With DFT (r2SCAN), we obtain for Y$_2$MnAgC [P4/mmm, #123] a main component V$_{zz}$ of the EFG tensor at Y of -17.8 ×10²¹ V/m², an EFG asymmetry parameter η at the Y site of 0.18, a main component V$_{zz}$ of the EFG tensor at Mn of -18.7 ×10²¹ V/m², an EFG asymmetry parameter η at the Mn site of 0.00, an unsigned quadrupole coupling constant (QCC) of Mn of 149 MHz and a highest pure quadrupole resonance frequency of manganese of 44.7 MHz.
With r2SCAN+rVV10, we obtain for NiSeCl [Pmmn] a main component V$_{zz}$ of the EFG tensor at Ni of -4.59 ×10²¹ V/m², an EFG asymmetry parameter η at the Ni site of 0.04, an unsigned quadrupole coupling constant (QCC) of Ni of 18.0 MHz, a highest pure quadrupole resonance frequency of nickel of 8.99 MHz, a main component V$_{zz}$ of the EFG tensor at Se of 8.22 ×10²¹ V/m² and an EFG asymmetry parameter η at the Se site of 0.37.